Computed values

According to r2SCAN+rVV10, ordered Ta₀.₂₅Nb₀.₇₅Cr₂ in P4̄m2, tetragonal (remark: doubtful: it includes the strain energy of another functional's geometry) has an energy of mixing from TaCr2 and NbCr2 in the Fd-3m structure of 0.077 meV/atom.